According to HISS, InScN2 (11-20) [P3m1] (3.6 Å film) has a computed smallest direct gap of 2.865 eV.

At the LDA level, CuSrAs (11-20) [P-6m2] (4.2 Å film) shows a computed smallest direct gap of 0.348 eV.

At the HISS level, CdAuKS2 (010) [P2/c] (16.0 Å film) shows a computed smallest direct gap of 3.585 eV.

According to HSE, Zn2CdS2Se (11-20) [R3m] (9.8 Å film) has a computed smallest direct gap of 2.723 eV.

According to HSE, Al3Ga2P3Sb2 (100) [Imm2] (8.1 Å film) has a computed smallest direct gap of 1.741 eV.

According to GGA-PBEsol, Al3Ga2As3Sb2 [Imm2] has a computed smallest direct gap of 0.667 eV.

At the rVV10 level, a freestanding sheet of ZrHfS2Se2 [P21/m] (2 layers) shows a computed smallest direct gap of 0.761 eV.

According to SG4, Bi2Si2O7 (110) [C2/m] (16.7 Å film) has a computed smallest direct gap of 2.463 eV.